Simulation summary

Q: What does HISS give for a Si dangling bond (backed by two Si and one Ge, a centre of the Pb family) with As in place of the Si near the interface of SiO$_2$/Si$_{0.75}$Ge$_{0.25}$(001) strained to Si (0.9 angstroms inside the Si$_{0.75}$Ge$_{0.25}$ from interface 1) (remark: one site in one model; not checked against measurements)?
A: The passivation reaction energy (negative if exothermic) exchanging atoms with grey As and Si (Fermi level at mid-gap of Si0.75Ge0.25) is -1.57 eV.